Calculated properties

calcite-type ScBO3 in R-3c, no. 167
functional: DD-RSH-CAM
computed band gap Eg: 8.38 eV